Simulation summary

When the band of the C-C stretch of CH bonded to two C (mixed with the bend of CH bonded to two C; the highest in wavenumber of 3 such; 2 modes per cell) at the reacting site after the step N-H* + SiPh(OMe)3 → N-SiPh(OMe)2* + MeOH on β-Si3N4(0001) surface terminated with 6.0 NH2 and 6.0 NH per nm² (1.5 nm² cell) is calculated with DFT-PBEsol (remark: such values missed their lab check in r2SCAN+rVV10; the product may have lower forms), the mean harmonic wavenumber weighted by IR intensity is 1589 cm⁻¹.
We ran HSE06+D3(BJ) on the Mo_Al defect near the amorphous Al2O3/1L MoS2 interface (2.3 Å into the amorphous Al2O3 from interface 1, at a site bonded to 4 O) (remark: one site in one model; includes a wider rearrangement of the stack; not converged with the cell's size; a broken-symmetry spin state; its depth differs with its charge; this method missed its lab check) and found that its effective electron correlation energy, U_eff, of the defect in charge state 0 is 0.45 eV.
When SiH2F2* dissociation to SiH2F* + F* on the CoSi2(110) surface exposing both Co and Si is calculated with harmonic transition-state theory on RPBE//rev-vdW-DF2 (remark: a lower path, on which other bonds change too, may exist; it probably has a faster way to split; a reactant or product has no intact minimum), the log10 k_b (s⁻¹ per site, unit coverages) at 300 °C is -0.5.
We ran DD-PBE0 on HSE06 geometries on Ga on Si's site next to Ti on Si's site in 4H-SiC (space group P63mc) (4H polytype, charge 0, spin 1/2, on the hexagonal site of Si and the quasi-cubic site of Si, about Cs symmetry) (remark: probably depends on the cell's size) and found that its total spin population on the C atoms is 0.93 electrons, its total spin population on the Ga atoms is 0.03 electrons, its total spin population on the Si atoms is 0.05 electrons and its total spin population on the Ti atoms is 0.00 electrons.
We ran r²SCAN on r²SCAN+rVV10 geometries on a C atom (bonded to H, O and 2 C) of intact adsorbed InMe2(OiPr) on α-cristobalite SiO2(101) with 4.9 Q³ silanols/nm² (coverage 0.61 per nm²) (remark: at best metastable, as a reacted form is lower) and found that its atoms-in-molecules (AIM) charge on C in the ground state is 0.52 e, its Bader charge on core-ionised C, counting the hole's positive charge is -0.57 e and its Bader electron gain ΔN of the adsorbate in response to core ionization (overestimates the transferred charge) is 0.08.
When an antiparallel bilayer of MgCl2 on SnS2 in AbC BaC stacking (sites lettered from the bottom, anions in capitals, strained to a common lattice) is calculated with HSE06 on r²SCAN+rVV10 geometries (remark: not checked against measurements), the calculated energy band gap is 2.45 eV.
When gaseous Co(CO)2(NO)(thf) (name: dicarbonyl(nitrosyl)(tetrahydrofuran)cobalt) is calculated with binary-encounter-Bethe (BEB) theory on Hartree-Fock orbitals with an ωB97M-V threshold (remark: not checked against measurements; its ionization threshold is unsure; Hartree-Fock's electronic state differs from DFT's, so it's rougher; spin-contaminated), the total electron ionization cross section at 8 eV is 0.156 Å², the total electron ionization cross section at 10 eV is 0.536 Å², the total electron ionization cross section at 12 eV is 1.03 Å², the total electron ionization cross section at 15 eV is 2.08 Å², the total electron ionization cross section at 20 eV is 5.17 Å² and the total electron ionization cross section at 30 eV is 11.6 Å².
When phosphorus trapped by the molybdenum vacancy in Mo3Al (space group Pm-3n, no. 223) (P next to 11 Mo and 1 Al, one Al atom moved from its own site to a site of Mo) is calculated with PBEsol on rescaled r²SCAN geometries (remark: not checked against measurements), the ZPE-uncorrected E_bind(P_i–vacancy) with attraction taken as positive is 6.90 eV and the zero-point-corrected vacancy binding energy E_bind of interstitial P (ZPE from r2SCAN, positive when binding is favorable) is 6.93 eV.
When a single W adatom on Mo(110) with Ti in a quarter of its top layer is calculated with RPBE (remark: not checked against measurements; the added element's arrangement is assumed), the E_d (hopping, easiest direction) is 1.308 eV.
When the reaction O-Zr(NEtMe)3* + H2O → O-Zr(NEtMe)2(OH)* + HNEtMe (co-reactant's ligand exchange; following O-H* + Zr(NEtMe)4 → O-Zr(NEtMe)3* + HNEtMe; the grafted Zr is bonded to one O and one OH of the surface) on hydroxylated hexagonal-phase La2O3 (0001) (OH coverage = 10.0 nm⁻²) (1.20 nm² cell) is calculated with RPBE//r²SCAN+rVV10 (remark: r2SCAN+rVV10 missed its lab check on barriers; a higher saddle may lie on the way; the barrier may be largely the molecule's release from another site; the saddle covers only a later part of the step; the saddle covers only part of the step), the E_b,rev referenced to the adsorbed products is 1.05 eV.
We ran DFT-r2SCAN on an O atom (bonded to 2 In and 2 Ga; 2.75 Å from the defect) at an O vacancy holding one H (charge +1; as H on metal; the missing O was bonded to 2 In and 1 Ga; nearest metals Ga at 1.7 Å, In at 2.4 Å, In at 2.6 Å, In at 3.3 Å and In at 3.6 Å) in amorphous InGaZnO_x (In/Ga/Zn molar ratio 4/1/1) (remark: such values missed their lab check; a learned potential made the glass) and found that its electric quadrupole coupling constant C_Q of the O-17 nucleus is -1.19 MHz and its quadrupolar asymmetry is 0.29.
We ran DFT-r2SCAN on HfN (space group Fm-3m, no. 225) (remark: not checked against measurements) and found that its bulk ballistic G/A along [111] (T = 300 K) is 1.19 ×10¹⁵ S/m².